First-principles data

| formula | symmetry | system | method | remark | result |
|---|---|---|---|---|---|
| RbTaW2Se6 | P-62m, No. 189 | - | r2SCAN+rVV10 | - | Wulff area fraction of the main facet family 45 %; elongation of the equilibrium crystal habit 1 |
| GeB4O7 | P-1, No. 2 | - | DFT-r2SCAN | - | Wulff area fraction of the main facet family 67 %; elongation of the equilibrium crystal habit 2.85; ΔEf (5 nm particle) -2.267 eV/atom |
| CsY14Zr7Ni14Si14Cl14 | P-3, No. 147 | - | r2SCAN+rVV10 | - | Wulff area fraction of the main facet family 88 %; Wulff shape flatness 13.29; elongation of the equilibrium crystal habit 1 |
| Rb11Cu4Nb5Te20 | P1 | - | r2SCAN+rVV10 | - | Wulff area fraction of the main facet family 39 %; Wulff shape flatness 1.09 |
| Be13Se15 | Cm, No. 8 | - | r2SCAN+rVV10 | - | Wulff area fraction of the main facet family 60 % |
| RbSc7Ta2B16O2 | R-3m, No. 166 | - | r2SCAN+rVV10 | - | Wulff area fraction of the main facet family 77 %; elongation of the equilibrium crystal habit 1; ΔEf (5 nm particle) -1.039 eV/atom |
| Ta6V8Ge3C10As3 | Pm, No. 6 | face: (1 1 1) | DFT-r2SCAN | - | Wulff area fraction of the main facet family 71 %; Wulff shape flatness 4.04 |
| Co3Ir7 | C2/m, No. 12 | - | DFT-r2SCAN | 73% if the elements aren't told apart | Wulff area fraction of the main facet family 40 % |
| ordered CuIn0.5Al0.5Se0.5S1.5 | P1, No. 1 | - | r2SCAN+rVV10 | - | Wulff area fraction of the main facet family 16 %; equilibrium morphology sphericity 0.92 |
| Cs2S4O13 | P-1 | - | r2SCAN+rVV10 | - | Wulff area fraction of the main facet family 24 %; equilibrium morphology sphericity 0.86 |
| Ti2MoN4 | Cmmm, No. 65 | - | DFT-r2SCAN | - | Wulff area fraction of the main facet family 64 %; Wulff shape flatness 1.1; equilibrium morphology sphericity 0.84 |
| RbSc19Zr4O4 | P-6m2, No. 187 | - | DFT-r2SCAN | - | Wulff area fraction of the main facet family 84 %; elongation of the equilibrium crystal habit 1; equilibrium morphology sphericity 0.44 |
| Ta21Se4S3 | Pmm2, No. 25 | - | DFT-r2SCAN | - | Wulff area fraction of the main facet family 93 % |
| ordered Cs0.5Li0.5Zn5Al | I4/m, No. 87 | - | r2SCAN+rVV10 | 48% if the elements aren't told apart | Wulff area fraction of the main facet family 31 % |
| ordered In0.5Ga0.5Ta2Te2 | P2/m, No. 10 | - | DFT-r2SCAN | with most of the surface rearranged | Wulff area fraction of the main facet family 49 % |
| Tl3Hf7TaSb4S24 | P312, No. 149 | - | DFT-r2SCAN | - | Wulff area fraction of the main facet family 64 %; Wulff shape flatness 4.75; elongation of the equilibrium crystal habit 1; ΔEf (5 nm particle) -1.145 eV/atom |
| EuSn(BO3)2 | R-3 | - | DFT-r2SCAN | - | Wulff area fraction of the main facet family 58 % |
| RbHf2Zr3N6 | P-3m1, No. 164 | - | DFT-r2SCAN | - | Wulff area fraction of the main facet family 65 %; elongation of the equilibrium crystal habit 1; equilibrium morphology sphericity 0.64; ΔEf (5 nm particle) -1.620 eV/atom |
| Cs2Ba3Mo3Re2O20 | Cc, No. 9 | - | DFT-r2SCAN | - | Wulff area fraction of the main facet family 63 % |
| Sm2RhCu | P2_1/m, No. 11 | - | DFT-r2SCAN | 39% if the elements aren't told apart | Wulff area fraction of the main facet family 23 % |
| Cs3SeS4 | P-1 | - | r2SCAN+rVV10 | with most of the surface rearranged | Wulff area fraction of the main facet family 29 %; Wulff shape flatness 1.16 |
| Sc4Hf2C4NBr | P-3m1, No. 164 | - | DFT-r2SCAN | - | Wulff area fraction of the main facet family 67 %; elongation of the equilibrium crystal habit 1; equilibrium morphology sphericity 0.64; ΔEf (5 nm particle) -1.036 eV/atom |
| Sc4Ti2C4NBr | P-3m1, No. 164 | - | DFT-r2SCAN | - | Wulff area fraction of the main facet family 72 %; elongation of the equilibrium crystal habit 1; equilibrium morphology sphericity 0.57; ΔEf (5 nm particle) -1.025 eV/atom |
| KSc29Zr6As28Te14 | P-3 | - | DFT-r2SCAN | - | Wulff area fraction of the main facet family 85 %; Wulff shape flatness 11.25; elongation of the equilibrium crystal habit 1 |
| KZr4O2N3 | R-3m, No. 166 | - | DFT-r2SCAN | - | Wulff area fraction of the main facet family 55 %; elongation of the equilibrium crystal habit 1; equilibrium morphology sphericity 0.71; ΔEf (5 nm particle) -2.143 eV/atom |
| HgTi2OTe2 | P4/mmm, No. 123 | - | DFT-r2SCAN | - | Wulff area fraction of the main facet family 75 %; Wulff shape flatness 6.75; elongation of the equilibrium crystal habit 1; ΔEf (5 nm particle) -1.299 eV/atom |
| HfMo2O8 | P6_3/m, No. 176 | - | DFT-r2SCAN | - | Wulff area fraction of the main facet family 70 %; Wulff shape flatness 1 |
| FeNi3 | Cmmm, No. 65 | - | DFT-r2SCAN | 65% if the elements aren't told apart | Wulff area fraction of the main facet family 34 % |
| Ta18Nb8HgBi4 | P4/mmm, No. 123 | - | DFT-r2SCAN | - | Wulff area fraction of the main facet family 89 %; Wulff shape flatness 14.90; elongation of the equilibrium crystal habit 1; equilibrium morphology sphericity 0.35 |
| Sc2Hf14Ga5C10Br | P-6m2, No. 187 | - | DFT-r2SCAN | - | Wulff area fraction of the main facet family 72 %; ΔEf (5 nm particle) -0.799 eV/atom; equilibrium morphology sphericity 0.61 |
| CaFeO4 | I4_1/amd, No. 141 | - | DFT-r2SCAN | - | Wulff area fraction of the main facet family 72 %; Wulff shape flatness 1 |
| CsZr21Bi14N14 | R-3, No. 148 | - | DFT-r2SCAN | - | Wulff area fraction of the main facet family 81 %; elongation of the equilibrium crystal habit 1 |